HSE predicts that As_Se (site 1 of 2) in a sheet of ReSeTe (1 in 12) (remark: doubtful: the k-mesh, or the interpolation on it, may be too coarse) has an E_vac − EF of 4.87 eV.
r²SCAN predicts that the (101) surface of Pd3Al in I4/mcm (6.7 Å film) has an E_vac − EF of 4.83 eV.